First-principles data

HSE predicts that tetragonal Nb₂La₂BaO₉ in No. 139 (-0.5% axial strain in the [100] direction) has a unit cell dimension c of 25.16 Å, a D_calc of 6.264 g/cm³, an average nearest-neighbor distance of 2.113 Å, a shortest bond length from O to its first coordination sphere of 1.827 Å, a first-shell O bond distance (max.) of 2.345 Å and a mean transverse normal strain of 0.168 %.
r²SCAN predicts that rhombohedral Ir₃Te₄ in No. 166 ((11-20) biaxial strain, ε = +0.8%) has a unit cell dimension c of 36.78 Å, a D_calc of 10.70 g/cm³, an average nearest-neighbor distance of 2.631 Å, a shortest bond length from Te to its first coordination sphere of 2.666 Å, a first-shell Te bond distance (max.) of 2.702 Å and a perpendicular strain ε⊥ along the (11-20) normal of -0.672 %.
r²SCAN predicts that AuRhO2 in P63/mmc (remark: doubtful) has a unit cell dimension c of 12.25 Å.
r²SCAN predicts that WRhNi2 in I4/mmm (-1.5% biaxial strain in the (100) plane) has a unit cell dimension c of 7.360 Å, a D_calc of 13.59 g/cm³, an average nearest-neighbor distance of 2.571 Å, a shortest bond length from W to its first coordination sphere of 2.568 Å, a first-shell W bond distance (max.) of 2.626 Å and a perpendicular strain ε⊥ along the (100) normal of 1.841 %.
r²SCAN gives tetragonal SnBa₅ in No. 123 (remark: doubtful: two programs disagree under PBEsol) a unit cell dimension c of 17.92 Å.
HSE06+D3 predicts that monoclinic lead(IV) fluoride in No. 15 (remark: doubtful: two programs disagree under rVV10) has a unit cell dimension c of 7.153 Å.
r2SCAN+rVV10 gives rhombohedral SnSb₂Te₄ in No. 166 (-1.5% axial strain in the [1-100] direction) a unit cell dimension c of 42.35 Å, a D_calc of 6.367 g/cm³, an average nearest-neighbor distance of 3.048 Å, a shortest bond length from Sb to its first coordination sphere of 2.990 Å, a first-shell Sb bond distance (max.) of 3.186 Å and a mean transverse normal strain of 0.514 %. Experimentally, unstrained SnSb2Te4 (trigonal, R-3m) has a = 4.296, c = 41.546 Å (XRD) and a density of 6.493 g/cm³ (calculated from lattice parameters).
HSE predicts that rhombohedral Cu₃K₂RbP₂ in No. 166 (+1.5% axial strain in the [11-20] direction) has a unit cell dimension c of 20.04 Å, a D_calc of 3.510 g/cm³, an average nearest-neighbor distance of 2.701 Å, a shortest bond length from Cu to its first coordination sphere of 2.252 Å, a first-shell Cu bond distance (max.) of 2.253 Å and a mean transverse normal strain of -0.433 %.